- Ruddlesden-Popper Ba2SnO4 (I4/mmm, no. 139): r2SCAN meta-GGA bulk modulus B_0 110 GPa
- Hf2Zr2O (Cmce, no. 64): r2SCAN meta-GGA bulk modulus B_0 135 GPa
- Zr3C2 (R-3m, no. 166): r²SCAN+rVV10 bulk modulus B_0 147 GPa
- Mg3ZrIr4 (P4/mmm, no. 123): r2SCAN meta-GGA bulk modulus B_0 173 GPa